Simulation summary

* Zr on Si's site near the interface of orthorhombic Hf0.5Zr0.5O2(100) on amorphous SiO2, 1.1 Å into the amorphous SiO2 from interface 1, at a site bonded to 4 O: DFT-HSE06 (remark: one site in one model; involves a charge at which the stack's own anions bond to each other; this method missed its lab check) position of the +2/0 level above the valence-band top of orthorhombic Hf0.5Zr0.5O2 1.30 eV, (+2/0) defect level below EC of o-Hf0.5Zr0.5O2 4.26 eV, +2/0 CTL referenced to the VBM of amorphous SiO2 1.84 eV, (+2/0) charge transition level below the CBM of amorphous SiO2 5.63 eV
* O vacancy near the interface of orthorhombic Hf0.5Zr0.5O2(100) on amorphous Al2O3, 5.1 Å into the amorphous Al2O3 from interface 2, at a site bonded to 3 Al: DFT-HSE06 (remark: one site in one model; a lower structure may be missing; this method missed its lab check) position of the +2/0 level above the valence-band top of orthorhombic Hf0.5Zr0.5O2 3.31 eV, (+2/0) defect level below EC of o-Hf0.5Zr0.5O2 2.26 eV, +2/0 CTL referenced to the VBM of amorphous Al2O3 3.02 eV, (+2/0) charge transition level below the CBM of amorphous Al2O3 2.42 eV